{"formula": "O-site N dopant in a-InGaZnO4 (3 K/ps quench)", "case": "O site with Ga–O = 1.84 Å and In–O = 2.06, 2.12 Å before defect formation", "xc": "r²SCAN", "remark": "a learned potential made the glass; not checked against measurements, and a related check on crystals missed; a single hole may be bound too weakly; one site in one model", "charge-state transition level (+/0) under the CBM [eV]": 0.94, "charge-state transition level (0/−) under the CBM [eV]": 0.56, "charge-state transition level (+/0) referenced to the VBM [eV]": 0.61, "charge-state transition level (0/−) referenced to the VBM [eV]": 0.99}